DFT results

Calculations on the B$_{Ga}$-Fe$_{Ga}$ complex in hexagonal gallium mononitride (charge 0, spin 5/2, about C1 symmetry, nucleus: Ga with 4 N at 1.94 to 1.95 Å, 3.17 Å from the atom with the most spin) with hybrid DFT (HSE06) yield a nuclear quadrupole coupling constant (NQCC) of gallium-69 of 4.13 MHz, an electric field gradient asymmetry parameter of 0.23, a net spin within the atom's Voronoi cell of 0.009 electrons, a spin-up minus spin-down s occupation in the atom's PAW sphere of 0.002 electrons, a PAW-sphere p spin population of the atom of 0.005 electrons and a N$_d$↑ − N$_d$↓ in the atom's PAW sphere of 0.003 electrons.